Q: What does hybrid DFT (HSE06) give for lithium-site sodium (NaLi) (site 1 of 2) in Cl6GeLi2Pb [R3, rhombohedral] (on 1 of 6 sublattice sites)?
A: The calculated max. energy gap near EF is 4.692 eV and the calculated energy gap between occupied and unoccupied states is 4.692 eV.